formula	symmetry	theory	direction-averaged linear expansion coefficient α_L(300 K) computed with the r2SCAN functional [×10⁻⁶ K⁻¹]	average linear thermal expansion coefficient from 300 to 1000 K calculated with r2SCAN [×10⁻⁶ K⁻¹]	mode-averaged Grüneisen parameter at room temperature calculated with the r²SCAN functional	constant-volume thermal pressure coefficient at room temperature from the r2SCAN functional [MPa/K]
NiGe2O6	P42/mnm	r2SCAN, quasi-harmonic to first order	5.4	7.2	1.24	3.83